Calculated properties

monoclinic Hf3TaS2Te3Se3 [Pm] was studied in HISS+SOC, where its density of states within about 0.4 eV of the Fermi level equals 0.236 states/eV per atom.